Computed values

LaLuAg2Cu2Zn6 in Imm2 was studied in DFT (r2SCAN), where its average nearest-neighbor distance around Lu (CN = 18) equals 3.259 Å.